Calculated properties

Compound; Case; Functional; Remark; Result
aqueous conversion of [Y(HSO4)(H2O)8]²⁺ (tricapped trigonal prismatic, singlet, ligand bound by 1 sulfuryl O, protonated at sulfuryl O) to [Y(HSO4)(H2O)7]²⁺ (dodecahedral, singlet, ligand bound by 1 sulfuryl O, protonated at sulfuryl O); "balanced by liquid water; ligand, in any protonation state: sulfate"; r2SCAN-D4/SMD//B3LYP-D4 with no outer waters; not checked against measurements; standard Gibbs free energy change at 25 °C -13.4 kJ mol⁻¹
reaction NH* → H* + N* on Al/Co-terminated CoAl(110) precovered with 6.6 Al(CH3) per nm²; periodic surface cell of 0.91 square nanometres; rev-vdW-DF2; "this method missed its lab check on clean surfaces' barriers; an adsorbed state may be short-lived; the barrier may be too high, as the path starts above the reactants' lowest state; the layer rearranges into a higher form than its reference, and a lower one may exist"; transition-state energy relative to the adsorbed reactant 1.88 eV